Calculated properties

compound & space group & case & method & surface energy per unit area [J/m^2] \\
\hline
Ba3AgHgSb3 & P-6 & (0001) surface & r2SCAN meta-GGA & 0.62 \\